CaAlSi [P4/nmm, tetragonal] by PET-OMat-S (machine-learned potential) => C44 29.90 GPa, isotropic Poisson ratio (VRH) 0.268, longitudinal wave velocity of the polycrystalline aggregate 5.732 km/s, transverse acoustic velocity v_T in polycrystalline form 3.227 km/s, Debye characteristic temperature from elastic data 386.2 K
Mg2TaCu [I4/mmm, tetragonal] by PET-OMat-S (machine-learned potential) => C44 69.09 GPa, isotropic Poisson ratio (VRH) 0.257, longitudinal wave velocity of the polycrystalline aggregate 4.547 km/s, transverse acoustic velocity v_T in polycrystalline form 2.600 km/s, Debye characteristic temperature from elastic data 331.6 K
CoNi3Pt2 [P3m1, trigonal] by MACE-MPA-0 (machine-learned potential) => C44 54.17 GPa, isotropic Poisson ratio (VRH) 0.344, longitudinal wave velocity of the polycrystalline aggregate 4.887 km/s, transverse acoustic velocity v_T in polycrystalline form 2.385 km/s, Debye characteristic temperature from elastic data 339.8 K
Ru2Ga3 [I4/mmm, tetragonal] by PBEsol => C44 63.78 GPa, isotropic Poisson ratio (VRH) 0.331, longitudinal wave velocity of the polycrystalline aggregate 5.377 km/s, transverse acoustic velocity v_T in polycrystalline form 2.701 km/s, Debye characteristic temperature from elastic data 377.3 K
CdHg3ZnS5 [R3m, rhombohedral] by PBEsol => C44 16.01 GPa, isotropic Poisson ratio (VRH) 0.370, longitudinal wave velocity of the polycrystalline aggregate 3.641 km/s, transverse acoustic velocity v_T in polycrystalline form 1.654 km/s, Debye characteristic temperature from elastic data 192.6 K
Zr3W2 [I4/mmm, tetragonal] by PET-OMat-S (machine-learned potential) => C44 11.54 GPa, isotropic Poisson ratio (VRH) 0.422, longitudinal wave velocity of the polycrystalline aggregate 3.572 km/s, transverse acoustic velocity v_T in polycrystalline form 1.314 km/s, Debye characteristic temperature from elastic data 164.0 K
NaPdO6Br [P312, trigonal] by SevenNet-0+D3(BJ) (machine-learned potential) => C44 14.25 GPa, isotropic Poisson ratio (VRH) 0.287, longitudinal wave velocity of the polycrystalline aggregate 4.366 km/s, transverse acoustic velocity v_T in polycrystalline form 2.388 km/s, Debye characteristic temperature from elastic data 336.7 K
CaCuN [P42/mmc, tetragonal] by PET-MAD-S 1.6 (machine-learned potential) => C44 41.32 GPa, isotropic Poisson ratio (VRH) 0.275, longitudinal wave velocity of the polycrystalline aggregate 6.248 km/s, transverse acoustic velocity v_T in polycrystalline form 3.482 km/s, Debye characteristic temperature from elastic data 465.9 K